Computed values

transition-state theory on PBE0-D3(BJ) gives the gas-phase reaction SiCl3(NEt2) → SiHCl3 + EtN=CHMe (remark: not checked against measurements) a log10 k∞ (s⁻¹) at 200 °C of -17.4, a log10 k∞ (s⁻¹) at 300 °C of -12.0 and a log10 k∞ (s⁻¹) at 400 °C of -8.3.
DFT (r2SCAN) predicts that a Pt dopant on a Si site (Pt_{Si}) in β-Si3N4 [P63/m] (most stable geometry for each charge state) (remark: the supercell may bias an open shell's anisotropy; not checked against measurements) has a lowest eigenvalue of the elastic dipole tensor in charge state +1, with the Fermi level at the VBM (positive for lattice expansion) of 1.8 eV, a median eigenvalue of Pij for q = +1 and EF = Ev (positive = lattice expansion) of 10.1 eV and a maximum eigenvalue of the elastic dipole tensor Pij for q = +1 and EF = E_VBM (positive = expansive) of 19.0 eV.
r2SCAN+rVV10//rev-vdW-DF2 gives the reaction Mo(PhEt)2* + O* → Mo(cyclo[C(CHCH3)CHCHCHCHCH])(PhEt)* + OH* on Mo(110) precovered with 9.1 O per nm² (1.75 nm² cell, PhEt: ethylbenzene) (remark: the same calculation in rev-vdW-DF2 missed its lab check on clean surfaces' barriers; it binds differently on the clean surface; the clean surface's cell may differ in width) an ETS(covered) − ETS(clean), both relative to the gas phase of 1.80 eV.
ωB97M-V/SMD//B3LYP-D4 with no outer waters predicts that [Cr(C5H7O2)(H2O)4]²⁺ in aqueous solution (octahedral, quartet, ligand bound by 2 carbonyl O; ligand, in any protonation state: acetylacetonate) has a HOMO energy of -9.369 eV, an ε_LUMO (orbital may be diffuse) of -0.347 eV, an implicit solvation energy of -847.0 kJ mol⁻¹ and a μ (center-of-mass origin) of 9.54 D.
scalar-relativistic ωB97M-V gives the Zn–Xe pair (neutral atoms, isolated) (lowest-energy state found, classical scattering from the repulsive branch, as a function of c.m. collision energy) (remark: not checked against measurements) a momentum-transport cross section for collisions at 100 eV of 4.66 Å², a momentum-transport cross section for collisions at 300 eV of 2.91 Å², a momentum-transport cross section for collisions at 1000 eV of 1.63 Å² and a momentum-transport cross section for collisions at 3000 eV of 0.856 Å².
DFT (r2SCAN) predicts that an In atom (bonded to 5 O; 3.35 Å from the defect) at an O vacancy (charge +2; the missing O was bonded to 1 In, 1 Ga and 1 Zn; nearest metals Zn at 2.2 Å, In at 2.2 Å, Ga at 2.3 Å, Zn at 3.3 Å and In at 3.4 Å) in amorphous mixed oxide of indium, gallium and zinc in the atomic proportions 4:2:3 (remark: not checked against measurements; a learned potential made the glass; without the cell's charged background, about 0.2 eV higher per unit of positive charge; with the core hole its sign may differ) has an initial-state contribution to the In 1s binding energy shift from the average over In atoms in the defect-free film of 0.01 eV and a change in the atom's initial-state In 1s binding energy on introducing the defect of -0.24 eV.
HSE06 on r2SCAN geometries gives an O atom (bonded to 1 Ga and 2 Zn; 4.00 Å from the defect) at interstitial H (charge +1; as a hydroxyl; nearest metals Zn at 2.4 Å, Zn at 2.6 Å, Zn at 2.6 Å, Zn at 3.0 Å and Ga at 3.0 Å) in gallium zinc oxide (amorphous, 1 Ga per 5 Zn) (remark: such values missed their lab check; a learned potential made the glass) a nuclear quadrupole coupling constant C_Q of ¹⁷O of 3.90 MHz.
B2GP-PLYP-D3(BJ)//ωB97X-D3(BJ) gives gaseous TiCpMe3 (name: (cyclopentadienyl)trimethyltitanium) (remark: not checked against measurements) an IE_v of 9.10 eV, an adiabatic ionization energy (rearranged cation) of 6.47 eV, a vertical electron affinity EA_v of -0.02 eV, an electron affinity E(optimized neutral) − E(optimized anion) of 0.51 eV and a negative-ion vertical detachment energy of 0.80 eV.
r2SCAN+rVV10 predicts that polar orthorhombic ZrO2 (space group 29) with cation-site Ba at 3.12% and compensating O vacancies on 1.56% of the O sublattice ((111) thin film under +1% biaxial strain, one quasirandom Zr31BaO63 supercell) (remark: not checked against measurements) has a mean static k value at fixed strain of 26.3, an εzz^S (static, z along the film normal) of 25.7, a mean optical dielectric constant of 5.02, a clamped static relative permittivity along a (long axis) of 22.5, an ε22(0), electronic plus ionic, at fixed strain of 27.6 and a static dielectric tensor component ε33 at fixed strain, with 3 along the polar axis c of 28.9.
CCSD(T)//PBE0-D3(BJ) predicts that the gas-phase reaction Zr(CH2tBu)(NMe2)3 → Zr(NMe2)3 + CH2tBu (remark: not checked against measurements) has a bond dissociation enthalpy at 298 K of 296.8 kJ mol⁻¹.
HSE06-D3(BJ)//r2SCAN+rVV10 gives the reaction O-H* + HfCp(NMe2)3 → O-Hf(C5H5)(NMe2)2* + HNMe2 (HfCp(NMe2)3 = (cyclopentadienyl)tris(dimethylamido)hafnium) at a full inhibitor layer of acetic acid (bound by AcOH + OH* → C2H3O2* + H2O; 3.4 per nm²) on amorphous SiO2 surface bearing 4.1 OH groups per nm² (surface cell area 1.45 nm²) (remark: not checked against measurements; an unconfirmed saddle; one patch of a glass that a learned potential made; the slab has a lower form) an energy of the transition state with respect to the separated reactants of 0.02 eV, an activation energy Ea referenced to the adsorbed state of 0.83 eV and a change in transition-state energy due to the inhibitor (inhibited − uninhibited, most favorable site on each) of 1.68 eV.
hybrid DFT (HSE06) gives Cr on Ga's site in wurtzite GaN [P63mc] (charge 0, spin 3/2, about C1 symmetry, nucleus: Ga with 4 N at 1.92 to 1.95 Å, 3.23 Å from the atom with the most spin) (remark: the isotropic part lacks core polarization) a ⁶⁹Ga isotropic hyperfine coupling of 24.8 MHz and an anisotropic part (A∥ − a_iso)/2 of the ⁶⁹Ga hyperfine interaction of 1.27 MHz.